First-principles data

[DFT-PBEsol] SnO2 (P42/mnm), rutile-type structure, in shear on (001) along [010], other stresses relaxed (remark: not checked against measurements): engineering shear strain at the peak stress = 33.2 %
[RPBE] Rh (Fm-3m, no. 225), under (110)[1-10] shear, all other stress components relaxed (remark: not checked against measurements; in r2SCAN an instability sets in before the peak): engineering shear strain at the peak stress = 22.5 %
[DFT-r2SCAN] InAs (F-43m, no. 216), under (111)[1-10] shear, all other stress components relaxed (remark: not checked against measurements): engineering shear strain at the peak stress = 31.5 %